GGA-PBEsol run on LiAs3O8 (C2/m), +3% biaxial strain in the (001) plane finished: calculated band gap = 1.1 eV
GGA-PBEsol run on Bi2Te3 (Fdd2), -1% biaxial strain in the (100) plane finished: longest distance from Bi to its first shell of neighbours = 3.302 Å, strain normal to the (100) plane = 0.910 %
MACE-MPA-0 (machine-learned potential) run on BaGa2B2Se7 (R32) finished: volume = 34 Å³ per atom
GGA-PBEsol run on Zr3AlC (zirconium aluminum carbide) (Pm-3m), +1% biaxial strain in the (001) plane finished: volume = 18 Å³ per atom
LDA run on Cs2RbFeF6 (I4/m), no spin (remark: doubtful: it includes the strain energy of another functional's geometry) finished: energy relative to the ferromagnetic start = 558.3 meV per Fe atom
LDA run on InTe2 (indium telluride) (P-3m1) finished: volume = 29 Å³ per atom
PET-OMat-S (machine-learned potential) run on Na4MgSi2Se6 (C2), -1% uniaxial strain along [100] finished: volume = 24 Å³ per atom
r²SCAN run on UCo2Ni2In intermetallic (Imm2) finished: density of states within about 0.4 eV of the Fermi level = 1.015 states/eV per atom
r2SCAN+D3(BJ) run on InSbSSe2 (P3m1) finished: lattice constant a = 3.944 Å, lattice constant c = 9.393 Å, density = 5.597 g/cm³, mean distance to the nearest neighbour = 2.727 Å, shortest distance from Sb to its first shell of neighbours = 2.757 Å, longest distance from Sb to its first shell of neighbours = 2.899 Å
AM05 run on WAlCu intermetallic (I4mm) finished: density of states within about 0.2 eV of the Fermi level = 0.413 states/eV per atom, mean Fermi velocity = 5.124 10⁵ m/s
MACE-MPA-0 (machine-learned potential) run on MnRhCoGe (F-43m) finished: bulk modulus = 204 GPa
MS-B86bl run on MgAg5P (P4/mmm) finished: energy of formation = 0.0 eV per atom